Simulation summary

Crystal & Theory & Shortest Ti–Si bond length between adsorbate and surface [Å] & Shortest adsorbate-surface Ti-Ti bond length [Å] & Shortest N–Si bond length between adsorbate and surface [Å] & d_Ti–N of the adsorbed species [Å] & d_C–N of the adsorbed species [Å] & d_Ti–Cl of the adsorbed species [Å] \\
\hline
Ti(N(CH3)2)Cl adsorbed on Si-terminated C49-TiSi2(021) (axes a < c < b) & rev-vdW-DF2 & 2.55 & 2.87 & 1.85 & 2.16 & 1.48 & 2.25 \\